First-principles data

## MgAlB$_4$ (magnesium aluminum boride) [Immm]
r²SCAN results
V/N: 9 Å³ per atom

## Ti$_3$WO$_8$ (titanium tungsten oxide) [P2/m]
r²SCAN+U results
V/N: 11 Å³ per atom

## Be$_2$Ge$_3$O$_8$ [Pmn2$_1$]
r²SCAN results
V/N: 9 Å³ per atom

## IrGeAs [Pmn21]
r²SCAN+rVV10 results
V/N: 17 Å³ per atom